Simulation summary

## SnSi3O8 in P3m1, No. 156
SevenNet-0 (machine-learned potential) results
energy of formation: -2.4 eV/atom